First-principles data

Crystal  Symmetry  Theory  Remark  Result
monolayer SnS on Bi(0001)  -  r2SCAN+rVV10 with HSE06 band edges  this method failed a lab check: a barrier's change between two contacts, against spectra  electron barrier 0.960 eV; hole barrier 1.18 eV
face-centered cubic Rh (111) grown on L12 NbRh$_3$ (111)  -  r2SCAN+rVV10  -  work of separation 5.40 J/m²; shortest distance across 2.68 Å; contact potential 0.113 eV
rhombohedral PdCoO$_2$ (01-12) grown on cubic KZnF$_3$ (110)  -  r2SCAN+rVV10  -  shortest distance across 1.84 Å; interface dipole 0.289 eV
rock-salt NbN (100) grown on tetragonal HgCdTe$_2$ (001) [zincblende (100)]  -  r2SCAN+rVV10  this method failed a lab check: work of separation  work of separation 0.742 J/m²
Ta(110) on HfO2(111) (baddeleyite structure)  -  r2SCAN+rVV10 with HSE06 band edges  -  electron barrier 1.51 eV
trigonal CaMg$_2$Bi$_2$ (0001) grown on hexagonal BaAgSb (11-20), coincidence cell 2  -  r2SCAN+rVV10  -  work of separation 0.933 J/m²; shortest distance across 2.80 Å; interface dipole -0.00529 eV
trigonal La$_2$O$_2$Se (01-11) grown on tetragonal CuGaS$_2$ (101)  -  r2SCAN+rVV10  -  work of separation 0.568 J/m²; shortest distance across 1.95 Å; interface dipole -0.750 eV
tetragonal SnO$_2$ (110) grown on tetragonal AgInSe$_2$ (101)  -  r2SCAN+rVV10  -  work of separation 1.08 J/m²; shortest distance across 2.19 Å; interface dipole 0.356 eV
P-4m2 HgCdTe2(100) [zincblende (110)] on P3121 BiPO4(10-10)  -  r2SCAN+rVV10  -  shortest distance across 2.16 Å
hexagonal NbN (10-10) grown on rhombohedral RbNdSe$_2$ (10-14)  -  r2SCAN+rVV10  this method failed a lab check: work of separation  work of separation 0.465 J/m²
fcc Cu (111) grown on 4H SiC (10-10)  -  r2SCAN+rVV10  -  shortest distance across 2.06 Å; interface dipole -0.273 eV
R-3m KLuS2(0001) on P63/mmc MoSe2(0001)  -  r2SCAN+rVV10  -  work of separation 0.307 J/m²; shortest distance across 3.28 Å; interface dipole -2.80 eV
MgCl2 on WTeSe  -  HSE06 with r2SCAN's spin-orbit shift  -  calculated lower sheet's gap 1.49 eV; calculated upper sheet's gap 7.44 eV
Ca$_2$N/ZrSe$_2$ monolayer contact  -  r2SCAN+rVV10 with HSE06 band edges  this method failed a lab check: a barrier's change between two contacts, against spectra  electron barrier 0.143 eV; hole barrier 0.900 eV
cation-ordered rock-salt Li$_3$NbO$_4$ (100) grown on rhombohedral KErS$_2$ (10-14)  -  r2SCAN+rVV10  -  work of separation 0.565 J/m²; shortest distance across 2.38 Å; interface dipole -0.647 eV
hexagonal Hf$_5$Ge$_3$ (10-10) on a tetragonal AgInS$_2$ (110) substrate  -  r2SCAN+rVV10 with HSE06 band edges  this method failed a lab check: a barrier's change between two metals on one substrate  electron barrier 0.504 eV; hole barrier 0.949 eV
tetragonal Pb$_2$ZrTiO$_6$ (110) [perovskite (100)] grown on tetragonal ZnGa$_2$Te$_4$ (100)  -  r2SCAN+rVV10  -  work of separation 0.289 J/m²; shortest distance across 2.99 Å; interface dipole 0.215 eV
hexagonal V$_2$AlC (0001) grown on zircon-type YVO$_4$ (110)  -  r2SCAN+rVV10  -  shortest distance across 1.91 Å; interface dipole 0.101 eV
Cu (001) on X2 oxyorthosilicate-type Y$_2$SiO$_5$ (001)  -  r2SCAN+rVV10  this method failed a lab check: a work of adhesion's change between two substrates  work of separation 1.05 J/m²; work of adhesion (at most twice the metal's surface energy) 1.05 J/m²; contact angle 119 degrees
rhombohedral NaBiO$_3$ (0001) grown on trigonal CaMg$_2$N$_2$ (0001)  -  r2SCAN+rVV10  -  work of separation 1.18 J/m²; shortest distance across 2.01 Å; interface dipole -0.355 eV
MgCu2-type ZrW$_2$ (111) grown on rhombohedral La$_4$Ti$_3$O$_{12}$ (0001)  -  r2SCAN+rVV10  -  shortest distance across 2.07 Å; interface dipole 2.77 eV
Pm-3m MgAu(110) on P4mm PbTiO3(100)  -  r2SCAN+rVV10  this method failed a lab check: work of separation  work of separation 1.26 J/m²
P63/mmc InGaO3(11-20) on C2/m Al2O3(100)  -  r2SCAN+rVV10  -  work of separation 1.19 J/m²; shortest distance across 1.85 Å; interface dipole -0.981 eV
rhombohedral KHoS$_2$ (10-14) grown on tetragonal BaTiO$_3$ (210)  -  r2SCAN+rVV10  -  work of separation 1.45 J/m²; shortest distance across 2.24 Å; interface dipole 0.0409 eV
P4132 Ta3Al2C(110) on F-43m BN(110)  -  r2SCAN+rVV10 with HSE06 band edges  this method failed a lab check: a barrier's change between two metals on one substrate  electron barrier 2.86 eV; hole barrier 2.93 eV
fcc Cu (110) grown on rhombohedral RbTmO$_2$ (10-14), coincidence cell 2  -  r2SCAN+rVV10  this method failed a lab check: work of separation  work of separation 1.25 J/m²
cubic YPd$_3$ (111) grown on monoclinic MoO$_2$ (010)  -  r2SCAN+rVV10  -  work of separation 2.04 J/m²; shortest distance across 2.21 Å; contact potential -2.01 eV
orthorhombic InGaN$_2$ (010) [wurtzite (10-10)] on a tetragonal CaMoO$_4$ (001) substrate  -  r2SCAN+rVV10 with HSE06 band edges  -  valence offset (film less substrate) 2.92 eV; conduction offset (film less substrate) -0.301 eV
Pnma LaInO3(100) on Fm-3m Ba2MgWO6(110)  -  r2SCAN+rVV10 with HSE06 band edges  -  valence offset (film less substrate) -0.0358 eV; conduction offset (film less substrate) 0.0250 eV
perovskite CaTiO$_3$  Pnma, No. 62  r2SCAN  -  net moment 0.00 μB/atom
Al$_{0.9}$Er$_{0.1}$O$_{1.5}$/GaN gate stack  -  dielectric-dependent PBE0  a learned potential made the glass; 4f levels left out  calculated insulator gap 7.15 eV
hexagonal BeO (11-20) grown on cubic RuTe$_2$ (100)  -  r2SCAN+rVV10  -  work of separation 0.370 J/m²; shortest distance across 2.89 Å; interface dipole 0.0544 eV